DFT results

Formula; Symmetry; System; Functional; Remark; Magnetization M [Bohr magnetons per atom]; experiment
MnSe2; P63/mmc; -; rVV10; "not the ground state; doubtful: it relaxed to a cell whose proportions differ from the given one's by over 8%"; 0.4; MnSe2 (P-3m1): saturation moment per atom = 1.3 μB (monolayer, film, approximate, MBE-grown on GaSe-seeded GaAs)
Pt8RuFe3; C2/m; -; PBEsol; not the ground state; 0.9; -
Gd2BaO3; P-3m1; -; LDA+U; not the ground state; 2.4; -
Al6Fe2Ti3Zr; R3m; -; PBEsol; -; 0.2; -
NiSiO3 (nickel metasilicate); R-3; -; WC; -; 0.4; -
Fe3Rh2; I4/mmm; -; LDA; -; 2.1; Fe0.6Rh0.4 (alloy): saturation moment per atom = 2.26 μB (0 K)
MnS2 (manganese disulfide); R-3m; +3.6% (0001) biaxial strain; optB88-vdW; -; 1.0; -
Mn2AlPd9; P-3m1; -; LDA; -; 0.7; -
NiO (nickel oxide); R-3m; -; BLYP; -; 0.0; -
YCrO3 (yttrium chromite); R-3c; constrained to the LaCrO3 lattice; rVV10+U; -; 0.6; -
NiPd2Ta; P4/mmm; -3.6% (001) biaxial strain; WC; -; 0.0; -
FePd3; I4/mmm; -; r2SCAN; -; 1.0; FePd3 (Cu3Au type, Pm-3m): saturation moment per atom = 1.1 μB (atomically ordered, low temperature)